Calculated properties

## GaMg2PN4 (Pmn21, no. 31), -0.8% equibiaxial strain in (001)
GGA-PBEsol results
lowest optical phonon at the zone centre (negative if imaginary): 148.7 cm⁻¹
mean electronic relative permittivity: 4.699
long-wavelength refractive index (mean over directions): 2.168